compound	symmetry	theory	remark	result
Li4Ni3Mn3Te2O16	Cm	r2SCAN+U	-	net spin moment 0.18 μB per atom
Mg3Fe2O5	P-1	r2SCAN+U	-	average Bader volume per Mg atom 4.5 Å3; average Bader volume per Fe atom 9.1 Å3; average Bader volume per O atom 13.0 Å3
Hf3Co2In3	P-62m	DFT (r2SCAN)	-	average Bader volume per Hf atom 15.1 Å3; average Bader volume per Co atom 17.7 Å3; average Bader volume per In atom 22.6 Å3
Re2Co21B6	Fm-3m	DFT (r2SCAN)	-	magnetization 0.99 T; spin polarisation at the Fermi level -56 %
La12Y3Sc	P4/mmm	DFT (r2SCAN)	-	average Bader volume per La atom 37.7 Å3; average Bader volume per Y atom 34.8 Å3; average Bader volume per Sc atom 32.7 Å3
La2MgIn	Fm-3m	DFT (r2SCAN)	-	unscreened Drude plasma energy 2.28 eV; ħω of the lowest plasmon 11.05 eV; plasmonic FOM (−Re ε/Im ε) at 633 nm 0.09; solar energy absorption of an opaque layer 41 %; fraction of daylight transmitted by a 10-nm-thick film 21 %; mean imaginary dielectric constant ε₂ due to interband transitions at wavelengths of 800 to 2500 nm 37
FeSi-type ZrSb	-	DFT (r2SCAN)	-	modulus of rigidity (G) 60.2 GPa; Young's modulus (Y) 153 GPa; Poisson ratio (ν) 0.27; density 7.75 g/cc; modulus of hydrostatic compression 110 GPa; A_U 0.23
BaScMgPt2	I-4m2	DFT (r2SCAN)	-	unscreened Drude plasma energy 3.35 eV; lowest principal unscreened plasma frequency 3.04 eV; ħω of the lowest plasmon 7.73 eV; plasmonic FOM (−Re ε/Im ε) at 633 nm 0.28; solar energy absorption of an opaque layer 46 %; fraction of daylight transmitted by a 10-nm-thick film 42 %
Hf2Co3Zn	R-3m	DFT (r2SCAN)	-	ε′(633 nm) -1.5; Im(ε) at 633 nm 25
Y2CoIrGa4	Amm2	DFT (r2SCAN)	-	DOS at the Fermi level 0.68 per eV per atom
Mg4CuZn2	R-3m	DFT (r2SCAN)	-	average Bader volume per Mg atom 7.5 Å3; average Bader volume per Cu atom 25.4 Å3; average Bader volume per Zn atom 36.8 Å3
Ti5Rh4Ga	P4/mmm	DFT (r2SCAN)	-	reflection dip wavelength λ_dip 540 nm; R at the reflectance dip 45 %
SnGeTe3	P-31m	r2SCAN+rVV10	metallic, and in good metals electrons carry most of the heat	Pugh ratio (K/G) 2.38; P-wave velocity V_P 2.71 km s⁻¹; speed of sound (transverse waves) 1.41 km s⁻¹; Debye sound velocity v_D 1.57 km s⁻¹; Debye characteristic temperature 148 K; minimal lattice thermal conductivity (k_min) 0.31 W m⁻¹ K⁻¹
Cu2SnSeS2	Cmc21	HSE06 + SOC	-	m_e* (lightest direction) 0.11 mₑ; conduction-band effective mass along the heaviest axis 0.15 mₑ; m_e* (DOS) 0.12 mₑ; effective density of states in the conduction band at 300 K 1e+18 cm^-3; effective mass of holes 0.74 mₑ; minimum hole effective mass over all directions 0.38 mₑ
NaMnBO3	C2/c	r2SCAN+U	-	average on-site plus induced spin moment μ_s per Mn 5 μB
SrGaC	C2/m	DFT (r2SCAN)	-	11 component of the elastic stiffness tensor in Voigt notation 96.1 GPa; 12 component of the elastic stiffness tensor in Voigt notation 29.6 GPa; 13 component of the elastic stiffness tensor in Voigt notation 30.7 GPa; 22 component of the elastic stiffness tensor in Voigt notation 99.1 GPa; 23 component of the elastic stiffness tensor in Voigt notation 19.6 GPa; 33 component of the elastic stiffness tensor in Voigt notation 79.4 GPa
TiCl3	C2/m	r2SCAN+U+rVV10	-	maximum spin moment within an atomic sphere 0.82 μB
Mn2(CO3)3	P1	r2SCAN+U	-	magnetization 0.26 T
Ca2Cu4AgGa3	P-4m2	DFT (r2SCAN)	-	free-carrier plasma frequency 5.81 eV; v_F,rms 7.38 ×10⁵ m/s; product of electrical resistivity ρ and carrier mean free path λ 11.3 ×10⁻¹⁶ Ω m²; smallest intraband plasma frequency 4.85 eV; maximum plasma energy ħω_p 6.24 eV; ρ × λ (best axis) 9.55 ×10⁻¹⁶ Ω m²
ordered LaNi2Ge0.5Si1.5	P-4m2	DFT (r2SCAN)	-	free-carrier plasma frequency 4.31 eV; v_F,rms 4.21 ×10⁵ m/s; product of electrical resistivity ρ and carrier mean free path λ 11.8 ×10⁻¹⁶ Ω m²; smallest intraband plasma frequency 2.92 eV; maximum plasma energy ħω_p 4.86 eV; ρ × λ (best axis) 9.45 ×10⁻¹⁶ Ω m²
C16H18Br2N2NiO2S4	P-1	r2SCAN+rVV10	-	electron effective mass m_e* at 14° from a 3.8 mₑ; effective mass m_n* for electrons 9° away from [1−1−1] 9.8 mₑ; effective mass m_n* for electrons 13° away from [11−1] 16 mₑ
Fe4O3F5	Imm2	r2SCAN+U shifted to the HSE06 gap	-	index of refraction along a at a wavelength of 589 nm 1.97; refractive index for 589 nm light polarised parallel to the b-axis 1.81; refractive index along the c axis at 589 nm 2.29
CuPdRhS4	Imma	DFT (r2SCAN)	-	V/N 17.2 Å³/atom
RbUO3Cl	P21/m	r2SCAN shifted to the HSE06 gap	-	threshold energy for direct absorption of 1 per micrometer 3.90 eV; calculated optical absorption onset relative to E_g 0.09 eV; threshold energy for direct absorption of 10 per micrometer 4.26 eV; direct optical absorption coefficient α at λ = 589 nm 0.00 per μm; maximum theoretical PV efficiency for a 0.5-micrometer-thick absorber (direct absorption only) 0.1 %